Computed values

Calculations on a native Si interstitial (Si$_{\mathrm{i}}$) in beta-silicon nitride (charge -1, spin 1/2, about Cs symmetry, nucleus: N with 4 Si at 1.80 to 2.08 Å, 2.08 Å from the atom with the most spin) with DFT-HSE06 yield an isotropic ¹⁴N hyperfine coupling a of -1.07 MHz, an axial ¹⁴N hyperfine coupling b (A∥ = a + 2b) of 0.79 MHz, a quadrupole coupling eQVzz/h of ¹⁴N of -1.12 MHz, a field-gradient asymmetry η of 0.04, a net spin on the atom (in its Voronoi cell) of 0.022 electrons and a net p spin on the atom (in its PAW sphere) of 0.002 electrons. Calculations on gaseous SbEt2 (name: diethylantimony) with CCSD(T)//ωB97X-D3(BJ) (remark: not checked against measurements) yield a vertical ionization energy of 7.39 eV, an adiabatic ionization energy of 7.29 eV, a vertical electron affinity of 0.93 eV, an adiabatic electron affinity of 1.04 eV and an anion vertical detachment energy of 1.02 eV. With RPBE//rev-vdW-DF2, we obtain for CH$_3$CHNHCH$_3$(a) → CH$_3$CNHCH$_3$(a) + H(a) on NiSi(111)-Ni/Si (remark: not checked against measurements) a reaction energy (each species adsorbed separately) of 0.03 eV. With RPBE//rev-vdW-DF2, we obtain for dissociation of adsorbed Si$_3$H$_8$ into adsorbed SiH$_3$SiHSiH$_3$ and an adsorbed H atom on Si-terminated IrSi(011) (axes b < a < c) (remark: it probably has a faster way to split; no saddle was found on the path; the reactant is unbound in this method, so this means little; the top lies below the separated reactants or products) an energy of the proposed path's top above the adsorbed reactant of -0.04 eV.